DFT-r2SCAN gives ZrSiC2 (Pmm2) a ρ of 4.716 g/cc, a mean NN distance of 1.843 Å, a lattice parameter along the a axis of 2.643 Å, a lattice parameter b of 3.103 Å, a c of 6.155 Å and an average nearest-neighbor distance at the 2-coordinate Zr site of 2.310 Å.
DFT-PBEsol gives ScPdSb2 (P4/nmm) a ρ of 7.874 g/cc, a mean NN distance of 2.874 Å, a lattice parameter along the a axis of 4.289 Å, a c of 9.052 Å and an average nearest-neighbor distance at the 12-coordinate Sc site of 3.110 Å.
DFT-PBEsol predicts that SrGe2Te3 (Immm) has a ρ of 5.766 g/cc, a mean NN distance of 2.996 Å, a lattice parameter along the a axis of 4.327 Å, a lattice parameter b of 6.192 Å, a c of 13.23 Å and an average nearest-neighbor distance at the 6-coordinate Ge site of 3.041 Å.
DFT-r2SCAN predicts that TaWRuNi5 (Amm2) has a ρ of 12.88 g/cc, a mean NN distance of 2.522 Å, a lattice parameter along the a axis of 4.214 Å, a lattice parameter b of 5.142 Å, a c of 9.034 Å and an average nearest-neighbor distance at the 12-coordinate Ru site of 2.593 Å.
r2SCAN+D3(BJ) predicts that POBr3 (Aem2) has a ρ of 3.207 g/cc, a mean NN distance of 1.892 Å, a lattice parameter along the a axis of 8.443 Å, a lattice parameter b of 10.81 Å, a c of 6.505 Å and a mean first-shell distance at the P site of 1.456 Å. In experiments on POBr3 (phase not stated), the density is 3.428 g/cm³ (90 K).
DFT-r2SCAN predicts that CrTa4NbB6 (P2/m) has a ρ of 11.17 g/cc, a mean NN distance of 2.232 Å, a lattice parameter along the a axis of 5.532 Å, a lattice parameter b of 3.203 Å, a c of 7.834 Å and an angle β between the conventional lattice vectors a and c of 90.16 °.
DFT-r2SCAN gives Pd2PtNiSi4 (Amm2) a ρ of 8.825 g/cc, a mean NN distance of 2.401 Å, a lattice parameter along the a axis of 3.393 Å, a lattice parameter b of 6.549 Å, a c of 9.804 Å and an average nearest-neighbor distance at the 11-coordinate Pd site of 2.697 Å.
DFT-PBEsol gives Lu3SbO3 (C2/m) a ρ of 9.713 g/cc, a mean NN distance of 2.287 Å, a lattice parameter along the a axis of 12.68 Å, a lattice parameter b of 3.740 Å, a c of 11.38 Å and an angle β between the conventional lattice vectors a and c of 118.3 °.